DFT results

With r2SCAN with HSE06 band edges, we obtain for O vacancy in Pb2ZrTiO6 (R3m) (site 9b at 0.17 0.83 0.29, in the growth that favours it most) (remark: further charges may be stable) an energy of defect formation with the Fermi level at the gap centre of 1.00 eV.
Calculations on a H interstitial (H_i) in NdPS (Pnma, orthorhombic) (at the defect's most favorable μ limit) with r2SCAN with HSE06 band edges yield an energy of defect formation with the Fermi level at the gap centre of 0.93 eV.
With r2SCAN with HSE06 band edges, we obtain for N on S's site in Y2ZnS4 (Pnma) (site 4c at 0.41 0.25 0.27, in the growth that favours it most) an energy of defect formation with the Fermi level at the gap centre of 1.09 eV.
With r2SCAN+rVV10 with HSE06 band edges, we obtain for a Zn-on-Si antisite (Zn_Si) in stannite-type Cu2ZnSiTe4 (at the defect's most favorable μ limit) (remark: further charges may be stable) an energy of defect formation with the Fermi level at the gap centre of 0.56 eV.
Calculations on a Li-for-Hg substitution (Li_Hg) in mercury cadmium telluride HgCdTe2 (Pmn21, orthorhombic) (at the defect's most favorable μ limit) with r2SCAN+rVV10 with HSE06 band edges yield an energy of defect formation with the Fermi level at the gap centre of 0.27 eV.
With r2SCAN with HSE06 band edges, we obtain for a N vacancy defect (Vac_N) in Y(CN2)F (P21/m, monoclinic) (Wyckoff 2e, x = 0.56, y = 0.25, z = 0.78, equilibrated with the competing phases the compound would decompose into) (remark: further charges may be stable) an energy of defect formation with the Fermi level at the gap centre of 1.60 eV.
With r2SCAN+rVV10 with HSE06 band edges, we obtain for a Te vacancy defect (Vac_Te) in Ge3Te2Se (P-3m1, trigonal) (at the defect's most favorable μ limit) (remark: further charges may be stable) an energy of defect formation with the Fermi level at the gap centre of 2.60 eV.
With r2SCAN with HSE06 band edges, we obtain for F on S's site in AgCuAl2S4 (I-42m) (in the growth that favours it most) an energy of defect formation with the Fermi level at the gap centre of 2.05 eV.
Calculations on Al on Zn's site in ZnSb2O6 (P42/mnm) (in the growth that favours it most) with r2SCAN with HSE06 band edges yield an energy of defect formation with the Fermi level at the gap centre of -1.29 eV.
Calculations on Br on Se's site in PtGeSe (Pca21) (in the growth that favours it most) with r2SCAN with HSE06 band edges (remark: further charges may be stable) yield an energy of defect formation with the Fermi level at the gap centre of 0.74 eV.
With r2SCAN with HSE06 band edges, we obtain for a N-for-S substitution (N_S) in copper mercury tin sulfide Cu2HgSnS4 (I-42m, tetragonal) (at the defect's most favorable μ limit) an energy of defect formation with the Fermi level at the gap centre of 3.27 eV.
Calculations on a F vacancy defect (Vac_F) in Ba2TiOF6 (Cc, monoclinic) (4a site, fractional coordinates 0.32, 0.46, 0.05, growth limit where the defect forms most readily) with r2SCAN with HSE06 band edges (remark: further charges may be stable; Its formation energy is below zero at every Fermi level, so either the crystal takes up this defect in bulk, or a competing phase that would limit it isn't listed) yield an energy of defect formation with the Fermi level at the gap centre of -1.45 eV.